Calculated properties

At the r2SCAN+rVV10 level, MoN(10-10) deposited on InGaN2(100) [wurtzite (11-20)] (remark: this method failed a lab check: work of separation) shows a work of separation of 2.21 J/m².